Calculated properties

AgPdHf (P4/nmm, no. 129) | r²SCAN | color coordinate L* 72 | a* (CIELAB colour) -2 | b* coordinate in CIELAB colour space -1 | C*<sub>ab</sub> 2
Ga<sub>3</sub>InPt (P2<sub>1</sub>/m, no. 11) | r²SCAN | color coordinate L* 87 | a* (CIELAB colour) 0.00 | b* coordinate in CIELAB colour space -1 | C*<sub>ab</sub> 1
Ca3LaSe4 (Cmmm) | r²SCAN+rVV10 | color coordinate L* 39 | a* (CIELAB colour) -2 | b* coordinate in CIELAB colour space -11 | C*<sub>ab</sub> 11
Pd<sub>9</sub>TiLa<sub>2</sub> (P4/mmm, no. 123) | r²SCAN | color coordinate L* 77 | a* (CIELAB colour) 1 | b* coordinate in CIELAB colour space -2 | C*<sub>ab</sub> 2
austenitic GaMnNi<sub>2</sub> | r²SCAN | color coordinate L* 75 | a* (CIELAB colour) -10 | b* coordinate in CIELAB colour space 9 | C*<sub>ab</sub> 13
In<sub>3</sub>Au<sub>3</sub>AgPd<sub>2</sub> (P-62m, no. 189) | r²SCAN | color coordinate L* 82 | a* (CIELAB colour) 9 | b* coordinate in CIELAB colour space 7 | C*<sub>ab</sub> 12
ScY<sub>3</sub>CSb<sub>2</sub> (Immm, no. 71) | r²SCAN | color coordinate L* 63 | a* (CIELAB colour) 0.00 | b* coordinate in CIELAB colour space -8 | C*<sub>ab</sub> 8
ZnRuSc<sub>2</sub>C (P4/mmm, no. 123) | r²SCAN | color coordinate L* 77 | a* (CIELAB colour) 0.00 | b* coordinate in CIELAB colour space 4 | C*<sub>ab</sub> 4